## TaNiSi2 (I4/mmm)
PBEsol results
density: 9.228 g/cm³
mean distance to the nearest neighbour: 2.572 Å
lattice constant a: 3.637 Å
lattice constant c: 8.049 Å
mean distance from the Si site to its 12 nearest neighbours: 2.665 Å

## La3FeAl2O9 (P4/mmm)
WC results
remark: doubtful
net magnetic moment: 0.16 μB per atom

## In2AlAs3 (P3m1)
MACE-MPA-0 (machine-learned potential) results
bulk modulus: 56 GPa

## HgNCl (P21/c), 4 GPa
PET-OMAD-S (machine-learned potential) results
volume: 21.2 Å³ per atom